With DD-PBE0 on HSE06 geometries, we obtain for a pair made of an O interstitial defect and a H interstitial defect in zinc-blende GeSi (F-43m) (an ordered alloy, charge 0, spin 1/2, about Cs symmetry, nucleus: Si with 4 Ge at 2.40 Å, 5.98 Å from the atom with the most spin) (remark: this charge is never the stable one) a net spin on the atom (in its Voronoi cell) of 0.026 electrons. With PBEsol on HSE06 geometries, we obtain for a Hf interstitial defect in silicon-I (charge 0, spin 1, about C3v symmetry, nucleus: Si with 4 Si at 2.34 to 2.46 Å and 1 Hf at 2.77 Å, 2.77 Å from the atom with the most spin, mean of 3 alike) (remark: the ground state is unsure; sensitive to the k-mesh) a net spin on the atom (in its Voronoi cell) of 0.099 electrons. With HSE06, we obtain for a pair made of a C-for-Si substitution and a C-for-N substitution in β-silicon nitride (P6_3/m) (charge +2, spin 1/2, on the N site with 3 Si at a mean 1.73 Å, about Cs symmetry, nucleus: Si with 4 N at 1.71 to 1.74 Å, 2.78 Å from the atom with the most spin, mean of 2 alike) a net spin on the atom (in its Voronoi cell) of 0.021 electrons, a net s spin on the atom (in its PAW sphere) of 0.008 electrons, a net p spin on the atom (in its PAW sphere) of 0.013 electrons and a net d spin on the atom (in its PAW sphere) of 0.003 electrons. With HSE06, we obtain for a pair made of a vacancy on the O sublattice and a F-for-O substitution in monoclinic hafnia (P2_1/c) (charge -2, spin 1/2, on the O site with 4 Hf at a mean 2.20 Å and the O site with 3 Hf at a mean 2.08 Å, about C1 symmetry, nucleus: Hf with 6 O at 2.13 to 2.32 Å, 3.17 Å from the atom with the most spin) a net spin on the atom (in its Voronoi cell) of 0.184 electrons, a net s spin on the atom (in its PAW sphere) of 0.003 electrons, a net p spin on the atom (in its PAW sphere) of 0.004 electrons and a net d spin on the atom (in its PAW sphere) of 0.105 electrons. Calculations on interstitial O next to interstitial O in HfZrO4 (Pc) (polar orthorhombic phase, Hf and Zr in alternate (001) planes, charge -1, spin 1/2, about C1 symmetry, nucleus: Hf with 7 O at 2.06 to 2.24 Å, 2.06 Å from the atom with the most spin) with r²SCAN on HSE06 geometries (remark: this charge is never the stable one) yield a net spin on the atom (in its Voronoi cell) of -0.009 electrons. Calculations on a pair made of a N-for-O substitution and a C-for-O substitution in α-aluminum oxide (charge +1, spin 1, about C1 symmetry, nucleus: C with 1 N at 1.37 Å and 3 Al at 2.02 to 2.14 Å, part of the defect and with the most spin) with r²SCAN on HSE06 geometries (remark: the ground state is unsure) yield a net spin on the atom (in its Voronoi cell) of 1.034 electrons. Calculations on a pair made of a vacancy on the In sublattice and a Sn-for-In substitution in cubic indium(III) oxide (charge -1, spin 1/2, on the In site with 6 O at a mean 2.18 Å and the In site with 6 O at a mean 2.19 Å, about C1 symmetry, nucleus: In with 6 O at 2.12 to 2.23 Å, 4.7 Å from the atom with the most spin) with PBEsol on HSE06 geometries (remark: this charge is never the stable one) yield a net spin on the atom (in its Voronoi cell) of 0.000 electrons. Calculations on a Cl-for-O substitution in m-zirconium dioxide (charge 0, spin 1/2, on the O site with 3 Zr at a mean 2.09 Å, about C1 symmetry, nucleus: Zr with 7 O at 2.06 to 2.28 Å, 3.12 Å from the atom with the most spin) with PBEsol on HSE06 geometries yield a net spin on the atom (in its Voronoi cell) of 0.153 electrons. Calculations on interstitial Si in alpha-quartz SiO2 (P3221) (charge +1, spin 1/2, about C1 symmetry, nucleus: Si with 3 O at 1.59 to 1.62 Å and 1 Si at 2.30 Å, 2.3 Å from the atom with the most spin) with DD-PBE0 on HSE06 geometries (remark: the state is in doubt) yield a net spin on the atom (in its Voronoi cell) of 0.139 electrons. With DD-PBE0 on HSE06 geometries, we obtain for F on O's site next to a vacancy of N in Si2N2O (Cmc21) (charge -1, spin 1/2, about C1 symmetry, nucleus: Si with 1 O at 1.66 Å, 2 N at 1.78 to 1.81 Å and 1 Si at 2.52 Å, 3.01 Å from the atom with the most spin) a net spin on the atom (in its Voronoi cell) of 0.129 electrons. Calculations on a N-for-O substitution in zircon-type ZrSiO4 (charge 0, spin 1/2, about Cs symmetry, nucleus: O with 1 Si at 1.62 Å and 2 Zr at 2.13 to 2.27 Å, 2.81 Å from the atom with the most spin, mean of 2 alike) with r²SCAN on HSE06 geometries yield a net spin on the atom (in its Voronoi cell) of 0.016 electrons. With PBEsol on HSE06 geometries, we obtain for a silicon–carbon divacancy in 4H-silicon carbide (4H polytype, charge +1, spin 3/2, on the hexagonal site of C and the hexagonal site of Si, about C3v symmetry, nucleus: Si with 3 C at 1.86 to 1.87 Å, 3.27 Å from the atom with the most spin, mean of 3 alike) (remark: a state with opposed spins is lower; not HSE06's ground state; not a gapped ground state in this method) a net spin on the atom (in its Voronoi cell) of 0.019 electrons. With r²SCAN on HSE06 geometries, we obtain for a vacancy of Ga in InGaZnO4 (P2/m) (Ga and Zn ordered in rows, charge -2, spin 1/2, about Cs symmetry, nucleus: Zn with 4 O at 1.95 to 2.01 Å, 1.97 Å from the atom with the most spin, mean of 2 alike) (remark: this charge is never the stable one; a lower, rearranged state exists; the state is in doubt) a net spin on the atom (in its Voronoi cell) of 0.014 electrons. Calculations on a C-for-Al substitution in wurtzite aluminum nitride (charge 0, spin 1/2, about Cs symmetry, nucleus: Al with 4 N at 1.87 to 2.00 Å, 3.08 Å from the atom with the most spin, mean of 2 alike) with PBEsol on HSE06 geometries yield a net spin on the atom (in its Voronoi cell) of 0.016 electrons. With r²SCAN on HSE06 geometries, we obtain for a vacancy of In in zinc-blende InP (F-43m) (charge -2, spin 1/2, about C3v symmetry, nucleus: P with 3 In at 2.51 to 2.53 Å, 4.0 Å from the atom with the most spin, mean of 3 alike) a net spin on the atom (in its Voronoi cell) of 0.021 electrons. With HSE06, we obtain for a pair made of a N-for-O substitution and a Cu-for-Zn substitution in wurtzite zinc(II) oxide (charge +2, spin 1, about Cs symmetry, nucleus: Cu with 2 O at 1.85 Å and 1 N at 1.87 Å, part of the defect, 1.87 Å from the atom with the most spin) a net spin on the atom (in its Voronoi cell) of 0.552 electrons, a net s spin on the atom (in its PAW sphere) of -0.007 electrons, a net p spin on the atom (in its PAW sphere) of 0.018 electrons and a net d spin on the atom (in its PAW sphere) of 0.535 electrons. Calculations on a Cu-for-Ti substitution in rutile titania (P4_2/mnm) (charge -1, spin 1, about D2h symmetry, nucleus: Ti with 6 O at 1.90 to 1.99 Å, 2.92 Å from the atom with the most spin, mean of 2 alike) with DD-PBE0 on HSE06 geometries yield a net spin on the atom (in its Voronoi cell) of -0.005 electrons. Calculations on B on Ge's site next to a vacancy of Ge in diamond-cubic Ge (Fd-3m) (at the measured lattice, charge 0, spin 1/2, about Cs symmetry, nucleus: Ge with 3 Ge at 2.47 to 2.54 Å, 3.61 Å from the atom with the most spin, mean of 2 alike) with r²SCAN on HSE06 geometries (remark: sensitive to the k-mesh) yield a net spin on the atom (in its Voronoi cell) of 0.029 electrons.